Computed values

LaY3O6 [C2], (001) surface, ending in YO3 over 2 Y, from the bulk band edges by r²SCAN -> E_vac − E_VBM 5.0 eV
monoclinic C9H6CoN6O2 [C2/m, no. 12], (100) surface, top layer N, then N by r2SCAN+rVV10 -> cleavage energy 22.6 meV Å⁻², azimuthally averaged tensile surface stress 0.0 N/m
rhombohedral LaSrAsSe [R3m, no. 160], C replacing As (C_As) by r2SCAN+rVV10 with HSE06 band edges -> E_ZPL (hole capture, initial charge -1) 0.68 eV, Franck–Condon relaxation energy on hole trapping by the -1 charge state 0.39 eV, average phonon energy for hole capture in charge state -1 24 meV, lower bound on the Huang–Rhys factor S for hole capture in charge state -1 16.3, classical hole capture barrier (q = -1) 0.05 eV
cubic indium oxide, Mg–N complex (Mg_In–N_O) by HSE06 -> (+2/+1) thermodynamic transition level above the valence band edge 1.95 eV, (+2/+1) thermodynamic transition level below the conduction band edge 0.65 eV, (+1/−1) thermodynamic transition level above the valence band edge 2.35 eV, (+1/−1) thermodynamic transition level below the conduction band edge 0.25 eV
rhombohedral BaSb2B2O7 [R32, no. 155], Co replacing Sb (Co_Sb) by r2SCAN with HSE06 band edges -> E_ZPL (hole capture, initial charge -1) 2.17 eV, Franck–Condon relaxation energy on hole trapping by the -1 charge state 0.91 eV, average phonon energy for hole capture in charge state -1 87 meV, classical hole capture barrier (q = -1) 0.44 eV, luminescence band maximum for radiative capture of a hole by the defect with charge -1 1.26 eV, emission FWHM at room temperature for hole capture in charge state -1 0.68 eV
monoclinic BiGaBa2P [P21/m, no. 11], (100) surface, top layer P, then Ba by r2SCAN+rVV10 -> E_vac − E_F 2.7 eV
monoclinic FeSrP2O7 [P21/c, no. 14], (100) surface, top layer SrO, then PO by r2SCAN+U -> depth of empty surface states below the conduction band minimum 0.21 eV, azimuthally averaged tensile surface stress 0.3 N/m
cubic AuCu4Dy [F-43m, no. 216], (110) surface, top layer DyCu2Au, then 2 Cu by r²SCAN -> E_vac − E_F 3.4 eV
Ta10Ga6C [P-31m], (0001) surface, ending in Ta3Ga3 over Ta2C by r²SCAN -> E_vac − E_F 4.5 eV
half-Heusler VRuSb [F-43m], Ge on Sb's site, in the growth that favours it most by r2SCAN with HSE06 band edges -> formation energy in the 0 charge state with the Fermi level at the valence band maximum 1.28 eV, formation energy in the -1 charge state with the Fermi level at the valence band maximum 1.28 eV
trigonal Ta2FeS4 [P-3m1, no. 164] by r2SCAN+rVV10 -> calculated monolayer bandgap E_g 0.00 eV
orthorhombic silver metagermanate [P212121, no. 19], O monovacancy (V_O), Wyckoff 4a, (x, y, z) = (0.15, 0.92, 0.96), μ_i fixed by the compound's decomposition products by r2SCAN with HSE06 band edges (remark: further charges may be stable) -> formation energy in the 0 charge state with the Fermi level at the valence band maximum 1.67 eV
MgCu2-type W2Zr, (110) surface, top layer W, then ZrW by r²SCAN -> E_vac − E_F 3.6 eV
hexagonal Nb5Si3B [P63/mcm, no. 193], (0001) surface, top layer a half-occupied layer of Nb2B, then Nb3Si3 by r²SCAN -> E_vac − E_F 3.5 eV
wurtzite aluminum nitride [P63mc, no. 186], Hf–S complex (Hf_Al–S_N) by r²SCAN -> E_bind (energy cost of separating the pair) for (Hf_Al-S_N)^{••} formed from Hf_Al^{•} + S_N^{•} -0.77 eV, E_bind (energy cost of separating the pair) for (Hf_Al-S_N)^{•} formed from Hf_Al^{×} + S_N^{•} 0.30 eV, E_bind (energy cost of separating the pair) for (Hf_Al-S_N)^{×} formed from Hf_Al^{×} + S_N^{×} 0.90 eV
orthorhombic Pb4NaCs3 [Cmcm, no. 63], (010) surface, top layer Cs, then 2 Pb by r²SCAN -> surface energy γ 0.2 J/m2
monoclinic Sn5MgTe6 [C2/m, no. 12], (10-1) surface, top layer Te, then MgSn5Te4, from the bulk band edges by r2SCAN+rVV10 -> E_vac − E_VBM 4.0 eV
tetragonal IrRhSr2Si2 [P-4m2, no. 115] by r2SCAN+rVV10 -> monolayer strain on release from the crystal 0.0 %, layer-to-layer distance in the crystal 8.74 Å, minimum interlayer atom–atom distance 4.43 Å
monoclinic GaSr2GeN [P21/m, no. 11], Si replacing Ga (Si_Ga), optimal growth conditions for forming the defect by r2SCAN with HSE06 band edges -> formation energy for E_F in the middle of the band gap 1.42 eV
hexagonal cadmium sulfide [P63mc, no. 186], S on the Cd site (S_Cd), 2b position, fractional coordinates 1/3, 2/3, 0.25 by r2SCAN+rVV10 with HSE06 band edges -> zero-phonon line (ZPL) for electron capture at q = +1 1.44 eV, d_FC (electron capture, initial charge state +1) 0.57 eV, ⟨ħω⟩ (e⁻ capture, initial q = +1) 20 meV, Huang–Rhys factor S (lower bound, electron capture, q = +1) 28.6, classical energy barrier to non-radiative electron capture by the defect in charge state +1 0.33 eV, luminescence band maximum for radiative capture of an electron by the defect with charge +1 0.87 eV
rutile germanium dioxide, Ga–N complex (Ga_Ge–N_O) by r²SCAN (remark: Ga_Ge–N_O(+3) has rearranged away from the named sites) -> metastable (+3/+2) thermodynamic transition level above the valence band edge 0.63 eV
hexagonal BiAgCa [P63mc, no. 186], Li replacing Ca (Li_Ca) by r2SCAN+rVV10 with HSE06 band edges -> (0/−1) thermodynamic transition level above the valence band edge 0.00 eV, (0/−1) thermodynamic transition level below the conduction band edge 0.12 eV
tetragonal HfBaN2 [P4/nmm, no. 129], (101) surface, top layer Ba, then N, from the bulk band edges by HSE06 -> E_vac − E_VBM 3.0 eV
monoclinic Nb5HfC4 [C2/m, no. 12], (100) surface, top layer Nb2C, then HfNbC2 by r²SCAN -> Δz of surface Nb (positive away from the slab center) -0.10 Å, Δz of surface C (positive away from the slab center) 0.07 Å
monoclinic bismuth phosphate [P21/m, no. 11], (010) surface, top layer O, then BiPO2 by r²SCAN -> surface energy γ 0.5 J/m2
monoclinic HgCu2SiTeS3 [Cm, no. 8], (010) surface, top layer CuS, then HgSiTeS by r²SCAN -> Δz of surface S (positive away from the slab center) 0.11 Å, Δz of surface Cu (positive away from the slab center) -0.72 Å
θ-alumina, vacancy–H complex (V_O–H_i) by HSE06 (remark: the atom fills the vacancy) -> (+3/+1) thermodynamic transition level above the valence band edge 1.92 eV, (+3/+1) thermodynamic transition level below the conduction band edge 4.65 eV, (+1/−1) thermodynamic transition level above the valence band edge 5.41 eV, (+1/−1) thermodynamic transition level below the conduction band edge 1.16 eV
rhombohedral rhodium trifluoride [R-3c, no. 167], (10-10) surface, top layer RhF3, then RhF3, from the bulk band edges by HSE06 -> E_vac − E_VBM 7.7 eV
BaB4O7 [Pnma] by r²SCAN -> d_NN(B–O) 1.41 Å, d_NN(Ba–O) 2.70 Å
AuPS4 [P-1], Br on S's site, site 2i at 0.33 0.97 0.83 by r2SCAN+rVV10 with HSE06 band edges -> zero-phonon line (ZPL) for electron capture at q = +1 1.08 eV, d_FC (electron capture, initial charge state +1) 0.44 eV, ⟨ħω⟩ (e⁻ capture, initial q = +1) 29 meV, Huang–Rhys factor S (lower bound, electron capture, q = +1) 15.5, classical energy barrier to non-radiative electron capture by the defect in charge state +1 0.23 eV, luminescence band maximum for radiative capture of an electron by the defect with charge +1 0.64 eV
monoclinic zirconia [P21/c, no. 14], Sc–Si complex (Sc_Zr–Si_Zr) by HSE06 (remark: the host may rearrange around Sc_Zr–Si_Zr(+2); another spin is within 0.1 eV) -> μ_spin(q = +2) 3 μ_B
Sr(SCN)2 [C2/c], N vacancy by r2SCAN with HSE06 band edges (remark: further charges may be stable) -> unpaired-electron count n_unp at a net charge of +1 0.00, unpaired-electron count n_unp at a net charge of 0 1, unpaired-electron count n_unp at a net charge of -2 1, unpaired-electron count n_unp at a net charge of -3 0.00